Calculations on gaseous ReOF2⁻ (triplet, anion of: difluorooxorhenium) with PBE0-D3(BJ)//ωB97X-D3(BJ) (remark: a ground state's spin is unsure) yield a singlet energy relative to the triplet (without ZPE) of 0.08 eV.

With ωB97M-V//ωB97X-D3(BJ), we obtain for gaseous NbBr2⁺ (triplet, cation of: niobium dibromide) (remark: the singlet is spin-contaminated, so the true gap is probably about twice this) a singlet energy relative to the triplet (without ZPE) of 0.33 eV.